DFT results

We ran DFT (PBE) on TaP (P-6m2, hexagonal) (at 2.5 GPa) and found that its N(E) within ~0.2 eV of E<sub>F</sub> is 0.149 states/eV per atom.

When gray selenium (Se) (-2.25% uniaxial strain along [11-20]) is calculated with MACE-MPA-0+D3(BJ) (machine-learned potential) (remark: doubtful: it relaxed to a cell whose proportions differ from the given one's by over 8%), the lowest optical-branch frequency at the BZ center (negative for an imaginary mode) is 84.90 1/cm.